With hybrid DFT (HSE06), we obtain for the magnesium–magnesium complex (MgAl–MgAl) in θ-Al2O3 (charge 0, spin 1, on the Al site with 6 O at a mean 1.93 Å and the Al site with 6 O at a mean 1.93 Å, about Ci symmetry, nucleus: O with 2 Al at 1.82 to 1.96 Å and 1 Mg at 2.13 Å, with the most spin, mean of 2 alike) an isotropic ¹⁷O hyperfine constant A_iso of -25.5 MHz, a ¹⁷O anisotropic hfi parameter (A∥ − a)/2 of -60.8 MHz, a ¹⁷O quadrupole coupling constant of -13.8 MHz, an electric field gradient asymmetry parameter of 0.33, a local spin population from Voronoi analysis of 0.804 electrons and a s contribution to the site's PAW-sphere spin magnetisation of 0.012 electrons.

With PBEsol + Landauer transport, we obtain for tungsten at the symmetric [1-10] tilt boundary Σ3 (112) of fcc rhodium (Rh-site substitution, solute areal density 2.83 nm⁻²) (remark: the same calculation in r2SCAN missed its lab check on pure metals' clean boundaries; the solute hardly binds there; the solute's site lies off the boundary plane; may not be converged) an increase in resistance-area product over the clean boundary of 0.070 fΩ m², a resistance–area product (RA) of 0.456 fΩ m², a mean electron reflection probability of 51.2 % and a Landauer conductance per unit area of 1.123 ×10¹⁵ S/m².

With DFT (r2SCAN), we obtain for ZrO2:In (Pca2₁, 6.25% cation-site substitution, 1.56% of O sites vacant for charge balance) (epitaxially strained to the (001) plane of the polar phase at 0% biaxial strain, in its own lowest-energy orientation, single Zr30In2O63 SQS) (remark: not checked against measurements) a ΔE relative to the polar Pca2_1 film of 0.0 meV per formula unit.

With DFT (LDA), we obtain for tetragonal ZrO2:Zn,W (P42/nmc, 3.12% Zn and 3.12% W relative to all cations) (zero stress, one Zr30ZnWO64 special quasirandom structure (SQS)) (remark: not checked against measurements) a calculated VBM–CBM gap (counting any defect levels) of 2.71 eV.

Calculations on the band of the umbrella of CH3 bonded to C (one mode per cell) at the reacting site after the step O-H* + Hf(MeCp)2Me(OMe) → O-Hf(MeCp)Me(OMe)* + MeCpH on α-cristobalite SiO2(101) with 4.9 single silanols per nm² (1.6 nm² cell) with DFT-PBEsol (remark: not checked against measurements; the product may have lower forms) yield an out-of-plane IR intensity per cell of 1.0 km/mol.

With optB88-vdW//rev-vdW-DF2, we obtain for cyclo[C(CHCH3)CHCHCHCH]* -> cyclo[C(CHCH2)CHCHCHCH]* + H* on Al-terminated NiAl(100) (remark: the same calculation in rev-vdW-DF2 missed its lab check; the barrier may be too low, as DFT didn't follow the whole path) a barrier height from the adsorbed reactant to the transition state of 0.81 eV and a transition-state energy referenced to the vapor-phase reactant of -2.56 eV.

With r2SCAN molecular dynamics, we obtain for the recoil ejection of O from the surface of TiN(100) slab, bare before N was replaced by 2 O at 8.4 per nm² (T = 0 K, cell area A = 0.71 nm², E_recoil = 11.51 eV, outward and ⊥ surface, O bound to 3 substrate Ti atoms, height −0.21 Å relative to the topmost atom, single trajectory) an outward normal displacement of O at t = 48.95 fs of 3.52 angstrom and an outward normal displacement of O at t = 63.02 fs of 4.06 angstrom.

Calculations on B on Si's site next to Be on Si's site in 4H-SiC (P63mc) (4H polytype, charge -1, C1 symmetry, atom: the defect's Be, with 3 C as neighbours) with DFT (r2SCAN) yield a largest principal self-force constant with all other atoms frozen of 14.3 eV/Å², a self-force constant along the middle principal axis with the rest of the lattice frozen of 13.6 eV/Å² and a minimum principal value of the onsite force-constant tensor Φ_ii (all other atoms clamped) of 7.10 eV/Å².